- GeSi4 [I-4m2]: r²SCAN volume 21 A^3/atom
- MgBe2Zn2S5 [R3m, No. 160], R3m ordering, 30% unlike pairs: CHGNet 0.3.0 (machine-learned potential) ΔE relative to the R3m ordered structure (20% unlike pairs) -2.810 meV/atom
- CaCd2P2 [P-3m1, No. 164], under biaxial strain of +2% in the (0001) plane: GGA-PBEsol (remark: doubtful) orientationally averaged electronic relative permittivity ε_r,∞ 12.69, directionally averaged long-wavelength refractive index 3.562
- Ba2LuRuO6 [P4/mmm]: vdW-DF2 (remark: doubtful: it includes the strain energy of another functional's geometry) formation energy per atom -2.7 eV atom⁻¹